an isolated pair of neutral He and Ru atoms, lowest electronic state found, classical scattering by the repulsive part of the potential, He striking Ru at rest, by laboratory energy
functional: scalar-relativistic r2SCAN
remark: not checked against measurements
nuclear contribution to the stopping cross section at 104 eV: 11.6 eV Å²
nuclear contribution to the stopping cross section at 312 eV: 18.2 eV Å²
nuclear contribution to the stopping cross section at 1040 eV: 25.2 eV Å²
nuclear contribution to the stopping cross section at 3119 eV: 26.7 eV Å²

gaseous CHFCl2, name: dichlorofluoromethane
functional: ωB97X-D3(BJ)
fluorine–carbon–hydrogen angle: 109 deg

the gas-phase reaction Zr2I8 → 2 ZrI4
functional: optB88-vdW//PBE0-D3(BJ)
remark: not checked against measurements
dissociation enthalpy ΔH_diss at 298 K: 24.9 kJ/mol

the gas-phase oxidative addition Pt(CH3)2 + CH4 → PtH(CH3)3
functional: ωB97X-D3(BJ)
Pt partial charge in the first reactant (Hirshfeld scheme): 0.17 e
C–H bond length (reacting bond, second reactant): 1.10 Å
C–H Mayer bond order in the second reactant (reacting bond): 1.00
net atomic charge of C in the second reactant from Hirshfeld analysis: -0.17 e